Calculated properties

Q: What does PBEsol give for the band of the Si-H stretch of SiH bonded to three Si (2 modes per cell) beside the reacting site before the step SiH2Cl2(g) → SiHCl2* + H* (at two bonded surface atoms (bare Si and bare Si)) on Si(110) covered with hydrogen except at the reacting site (cell area 1.3 nm²)?
A: The mean length of the stretching bonds is 1.510 Å.

Q: What does PBEsol give for the band of the Si-O stretch of OH bonded to Si (one mode per cell) at the reacting site after the step O-H* + Hf(NEt2)4 → O-Hf(NEt2)3* + HNEt2 on α-cristobalite SiO2(101) slab bearing 4.9 single silanols (≡Si-OH) per square nanometer of surface (cell area 1.6 nm²) (remark: the product may have lower forms)?
A: The mean length of the stretching bonds is 1.613 Å.

Task: estimate the PBEsol result for the band of the N-H stretch of NH bonded to two Si (2 modes per cell) on amorphous Si3N4 with 4.3 F and 4.3 NH per nm² (cell area 1.2 nm²) (remark: one small patch, and a learned potential made the glass).
Answer: mean length of the stretching bonds 1.019 Å